VMo4Si3 in I4/mcm, #140
functional: r2SCAN meta-GGA
elastic constant (C11): 445 GPa
elastic constant (C12): 179 GPa
elastic constant (C13): 148 GPa
elastic constant (C33): 416 GPa
elastic constant (C44): 125 GPa
elastic constant (C66): 142 GPa

TmNi4In in F-43m, #216
functional: r2SCAN meta-GGA
elastic constant (C11): 221 GPa
elastic constant (C12): 121 GPa
elastic constant (C44): 74.2 GPa

C13H22N2O in P-1, #2
functional: r2SCAN+rVV10
elastic constant (C45): 0.7 GPa
elastic constant (C46): 1.1 GPa
elastic constant (C56): 0.7 GPa

Sb8S9 in R-3m, #166
functional: r2SCAN+rVV10
elastic constant (C11): 97.3 GPa
elastic constant (C12): 30.1 GPa
elastic constant (C13): 20.9 GPa
elastic constant (C33): 26.7 GPa
elastic constant (C44): 16.5 GPa
elastic constant (C14): -8.8 GPa

ZnFeGe2O6 in C2/c, #15
functional: r2SCAN+U
elastic constant (C11): 202 GPa
elastic constant (C12): 77.6 GPa
elastic constant (C13): 77.7 GPa
elastic constant (C22): 178 GPa
elastic constant (C23): 97.8 GPa
elastic constant (C33): 244 GPa

Cr5Rh6Pt in Immm
functional: r2SCAN meta-GGA
elastic constant (C44): 160 GPa
elastic constant (C55): 158 GPa
elastic constant (C66): 158 GPa

Rh4SiAs3 in Pm, #6
functional: r2SCAN meta-GGA
elastic constant (C46): -0.5 GPa

CaNi3ZnAl in P2/m, #10
functional: r2SCAN meta-GGA
elastic constant (C44): 55.4 GPa
elastic constant (C55): 52.3 GPa
elastic constant (C66): 68.0 GPa
elastic constant (C15): 6.0 GPa
elastic constant (C25): -11.4 GPa
elastic constant (C35): -1.3 GPa

Ni2Cu2Zn in C2/m, #12
functional: r2SCAN meta-GGA
elastic constant (C46): -1.6 GPa

MgCrSF5 in P1, #1
functional: r2SCAN+U
elastic constant (C45): 0.2 GPa
elastic constant (C46): -4.4 GPa
elastic constant (C56): -0.5 GPa

Ru2AsP3 in Pm, #6
functional: r2SCAN meta-GGA
elastic constant (C46): -1.2 GPa

Mg5WIr6 in Immm, #71
functional: r2SCAN meta-GGA
elastic constant (C44): 119 GPa
elastic constant (C55): 68.6 GPa
elastic constant (C66): 115 GPa

Sr4AuZn3 in Pmm2
functional: r2SCAN meta-GGA
elastic constant (C44): 13.1 GPa
elastic constant (C55): 15.5 GPa
elastic constant (C66): 10.3 GPa

TiNb6Mn2 in C2/m, #12
functional: r2SCAN meta-GGA
elastic constant (C44): 47.4 GPa
elastic constant (C55): 50.3 GPa
elastic constant (C66): 44.0 GPa
elastic constant (C15): 12.0 GPa
elastic constant (C25): 7.3 GPa
elastic constant (C35): 7.9 GPa

MgIrCu in Imma, #74
functional: r2SCAN meta-GGA
elastic constant (C11): 215 GPa
elastic constant (C12): 104 GPa
elastic constant (C13): 110 GPa
elastic constant (C22): 287 GPa
elastic constant (C23): 144 GPa
elastic constant (C33): 205 GPa

Sc5HfN6 in C2/m
functional: r2SCAN meta-GGA
elastic constant (C11): 463 GPa
elastic constant (C12): 107 GPa
elastic constant (C13): 103 GPa
elastic constant (C22): 465 GPa
elastic constant (C23): 103 GPa
elastic constant (C33): 467 GPa